rhombohedral lanthanum aluminum oxide, platinum atom occupying a lanthanum lattice site (Pt(La)); HSE06; shortest Pt–O bond length, q = -1 2.08 Å; distance of the Pt atom from the lattice site, charge -1 0.79 Å; shortest Pt–O bond length, q = -2 2.20 Å; distance of the Pt atom from the lattice site, charge -2 0.54 Å; shortest Pt–O bond length, q = -3 2.56 Å; distance of the Pt atom from the lattice site, charge -3 0.10 Å